Simulation summary

DFT-HSE06 gives tetragonal Mg$_3$Cd$_3$Pt$_4$Au$_2$ [I4/mmm, No. 139] a calculated bandgap of 0.0 eV.
DFT-PBEsol gives tetragonal Y$_3$Si$_2$ [P4/mbm, No. 127] (lattice fixed to that of Sc$_3$Si$_2$) a calculated bandgap of 0.0 eV.
OFR2 predicts that YScO3 [Imma] has a calculated bandgap of 3.7 eV. In the lab, YScO3 (amorphous) shows a band gap of 6.0 eV (film).
DFT (LDA) gives trigonal Mg$_2$SeTe [P3m1, No. 156] (biaxially strained by -1.5% in the (0001) plane, cell otherwise fixed) a calculated bandgap of 1.7 eV.
PBE0 predicts that β-Ga2O3 [C2/m] (-1.6% uniaxial strain along [100]) has a calculated bandgap of 4.9 eV. Experiment gives unstrained Ga2O3 (C2/m) a band gap of 4.9 eV (direct).
PBEsol+DMFT predicts that tetragonal FePt$_2$Ni [P4/mmm, No. 123] (uniaxial [001] strain of -1.5%) has a calculated bandgap of 0.0 eV.
DFT-HSE06 gives VWIr2 [Cmmm] a calculated bandgap of 0.0 eV.
rVV10 predicts that C2H3AuClN [P21/m] has a calculated bandgap of 3.2 eV.
DFT-HSE06 predicts that LaCuSnS3 [P21/m] (+2% biaxial strain in the (001) plane) has a calculated bandgap of 2.0 eV.
DFT-HSE06 gives rhombohedral InAlAsSb [R3m, No. 160] a calculated bandgap of 0.3 eV.
r2SCAN+SOC gives tetragonal HfV$_3$P$_2$ [I4mm, No. 107] (biaxially strained by +1.5% in the (110) plane, cell otherwise fixed) a calculated bandgap of 0.0 eV.
M06-2X gives monoclinic Cu$_2$CdSnS$_2$Se$_2$ [C2, No. 5] (biaxially strained by +1.5% in the (001) plane) a calculated bandgap of 3.6 eV.
DFT-HSE06 gives monoclinic InAlTe$_3$ [P2$_1$/m, No. 11] (lattice fixed to that of BiAlTe$_3$) a calculated bandgap of 1.2 eV.
DFT-r2SCAN predicts that Y3SiC [Pm-3m] (on the lattice of Sc3SiC) has a calculated bandgap of 0.0 eV.
DFT-HSE06 gives monoclinic BaSrAuO$_2$I [C2/m, No. 12] a calculated bandgap of 3.4 eV.
DFT-PBEsol gives rhombohedral Li$_2$B [R-3m, No. 166] a calculated bandgap of 0.0 eV.
LMBJ predicts that rhombohedral NaFeSe$_3$ [R-3, No. 148] has a calculated bandgap of 0.0 eV.
r2SCANh predicts that triclinic PtSe$_2$I$_6$ [P-1, No. 2] has a calculated bandgap of 0.8 eV.
DFT-HSE06 predicts that orthorhombic Ti$_3$MoSi$_2$ [Fmm2, No. 42] has a calculated bandgap of 0.0 eV.
optB88-vdW predicts that tetragonal LaTi$_2$Zn [P4/mmm, No. 123] has a calculated bandgap of 0.0 eV.
PBEsol0 predicts that rhombohedral B$_7$P$_2$Bi$_3$Sb$_2$ [R3m, No. 160] has a calculated bandgap of 1.3 eV.
DFT-HSE06 gives orthorhombic SrYAuS$_3$ [Cmcm, No. 63] a calculated bandgap of 2.5 eV.
DFT-HSE06 predicts that trigonal TaSi$_2$C$_3$ [P3m1, No. 156] (uniaxial [0001] strain of +2%) has a calculated bandgap of 0.0 eV.
evGW@r2SCAN predicts that monoclinic Ba$_4$RhAsBrCl [P2/m, No. 10] has a calculated bandgap of 1.6 eV.
DFT-HSE06 gives tetragonal Li$_2$AgSbS$_4$ [I-42m, No. 121] a calculated bandgap of 2.6 eV.
HISS predicts that cubic Co$_3$Ni [Pm-3m, No. 221] (remark: doubtful: the cell isn't fully relaxed) has a calculated bandgap of 0.0 eV.
DFT-HSE06 gives orthorhombic KAuS [Pnma, No. 62] a calculated bandgap of 3.0 eV.
BEEF-vdW gives MnP-type NiSi [Pnma, No. 62] (uniaxial [001] strain of -3%) a calculated bandgap of 0.0 eV. When unstrained NiSi (Pnma) is measured, the band gap is 0 eV (metallic, no gap).
DFT-HSE06 predicts that Au2GeTe3 [Imm2] has a calculated bandgap of 0.0 eV.
DFT-PBEsol gives hexagonal Al$_3$N$_2$As [P6$_3$mc, No. 186] a calculated bandgap of 0.0 eV.
r2SCAN+D4 predicts that tetragonal Ba$_2$Sr$_2$InGa$_3$Al$_4$ [I4mm, No. 107] (+4.5% [110]/[001] shear strain) has a calculated bandgap of 0.0 eV.
GFN1-xTB (tight binding) predicts that tetragonal Si$_3$CGe$_2$ [I-4m2, No. 119] (uniaxially strained by -3.6% along [110], zero transverse strain) has a calculated bandgap of 0.0 eV.